DFT results

rev-vdW-DF2//r2SCAN+rVV10 gives the reaction Si-H* + Hf(NEtMe)4 → Si-NEtMe* + HfH(NEtMe)3 (ligand's swap with surface hydrogen) on Si(100)-(2×1):H, one H per surface dimer atom (surface supercell of 1.18 nm²) (remark: not checked against measurements) an energy of adsorption before reaction, with negative values for bound states of -0.81 eV, a reaction energy from separated reactants to separated products of 0.40 eV, a reaction energy ΔE, separated reactants → adsorbed products (before desorption) of -0.37 eV and a product desorption energy of 0.76 eV.
rev-vdW-DF2//r2SCAN+rVV10 gives the reaction N-H* + InMe3 → N-InMe2* + CH4 (first ligand exchange) on α-cristobalite SiO₂(101) functionalized with 4.9 NH₂ groups per square nanometer (simulation cell of area 1.63 nm²) (remark: not checked against measurements; the surface is metastable, as it has a lower form) an energy change on reactant adsorption (adsorbed minus separated) of -1.00 eV, a reaction energy from separated reactants to separated products of -1.09 eV, an overall reaction energy at the most favourable site found (isolated reactants → isolated products) of -1.26 eV, a ΔE (separated reactants → adsorbed products, before desorption) of -1.29 eV and a gaseous product desorption energy of 0.21 eV.